Mo replacing Si at the coincidence-lattice interface between Si-terminated CoSi₂(111) and Ta-terminated TaN(0001) in the WC structure (one solute atom per 0.86 nm², matched at 7:12 surface cells, rotated by 10.9°, TaN strained by -2.2% and -2.2%) was studied in r²SCAN (remark: not checked against measurements; an idealized interface, with no sites tried inside the TaN; may depend strongly on the coverage; the solute relaxes over 1 Å off that site), where its solute binding energy at the most stable site relative to a substitutional site in bulk CoSi₂, negative if bound equals -0.36 eV.